First-principles data

LiNbO3-type TiFeO3 (+1% biaxial strain in the (0001) plane) was studied in GGA-PBEsol, where its computed energy gap equals 0.00 eV.

Within GGA-PBEsol, cubic MnFeNi6 (Fm-3m) is found to have a net spin moment of 1.22 Bohr magnetons per atom.